compound, case, method, result
gaseous B(SiMe3)Cl2⁺, "doublet, cation of: dichloro(trimethylsilyl)borane", ωB97X-D3(BJ), interatomic distance d(B-Si) 2.370 angstrom; center-to-ligand B-Cl separation 1.681 angstrom; θ(Cl–B–Cl) 136 °; angle between the B–Cl and B–Si bonds 112 °
the gas-phase silylation BCl3 + SiHCl3 → BCl2SiCl3 + HCl, -, ωB97X-D3(BJ), r(B–Si) for the bond formed in the first product 2.01 angstrom; MBO(B–Si) for the new bond in the first product 0.90; net atomic charge of B in the first product by Hirshfeld partitioning 0.06 e; new H–Cl bond length in the second product 1.28 angstrom; Mayer bond order of the new H-Cl bond in the second product 0.99